Formula & Symmetry & System & Method & Remark & Highest Γ-point phonon frequency [1/cm] \\
\hline
NbAg3S2TeSe & Cm & +1% biaxial strain in the (001) plane & DFT-r2SCAN & without LO-TO splitting & 393 \\